I4/m Ti4O5(100) on P63cm YInO3(10-10) / r²SCAN+rVV10 with HSE06 band edges (remark: this method failed a lab check: a barrier's change between two metals on one substrate) / φBn 0.02 eV / φBp 3.55 eV
Fd-3m LaMg2(111) on P63/mmc MoTe2(0001) / r²SCAN+rVV10 with HSE06 band edges (remark: this method failed a lab check: a barrier's change between two metals on one substrate) / φBn 0.29 eV / φBp 0.92 eV
Re3B on 4H-SiC(0001) / r²SCAN with HSE06 band edges (remark: this method failed its lab check) / φBn 1.15 eV / φBp 1.98 eV
Mo3Ge/Si(111) interface / r²SCAN with HSE06 band edges / φBn 0.35 eV / φBp 0.76 eV
V/AlN(0001) interface / r²SCAN with HSE06 band edges (remark: this method failed its lab check) / φBn 2.82 eV / φBp 2.79 eV
monolayer α-In2Se3 (tetrahedral In down) on Mo(111) / r²SCAN+rVV10 with HSE06 band edges (remark: the sheet didn't stay whole; this method failed a lab check: a barrier's change between two contacts, against spectra) / φBn 0.419 eV / φBp 1.118 eV
cubic ScSe(100)/tetragonal Ba2OTe(001) Schottky contact / r²SCAN+rVV10 with HSE06 band edges (remark: this method failed a lab check: a barrier's change between two metals on one substrate) / φBn 0.70 eV / φBp 1.72 eV
rhombohedral MoB2(10-14)/orthorhombic AlInN2(100) [wurtzite (11-20)] Schottky contact / r²SCAN+rVV10 with HSE06 band edges (remark: this method failed a lab check: a barrier's change between two metals on one substrate) / φBn -0.01 eV / φBp 2.52 eV
Dy/AlGaAs2(001) interface / r²SCAN with HSE06 band edges (remark: this method failed a lab check: a barrier's change between two contacts on one III–V crystal; this method failed a lab check: a barrier's change between two nitrides or other such compounds on Si or Ge; 4f levels left out) / φBn 0.48 eV / φBp 1.25 eV
V3Pt/Si(111) interface / r²SCAN with HSE06 band edges (remark: this method failed its lab check) / φBn 0.38 eV / φBp 0.74 eV
cubic CoAl(110)/monoclinic AlGa3N4(010) [wurtzite (11-20)] Schottky contact / r²SCAN+rVV10 with HSE06 band edges (remark: this method failed a lab check: a barrier's change between two metals on one substrate) / φBn 1.43 eV / φBp 2.31 eV
Sc3Si5/Si(110) interface, with Zn segregated at the interface / r²SCAN with HSE06 band edges (remark: this method failed its lab check) / φBn 0.38 eV / φBp 0.74 eV